DFT results

intermetallic ZrAgInAl (Pmmm, #47) by hybrid DFT (HSE06) → energy of formation -0.33 eV per atom
Pd5Si (palladium silicide) (R32, #155) by DFT (r2SCAN) → density of states within about 0.2 eV of the Fermi level 0.633 states/eV per atom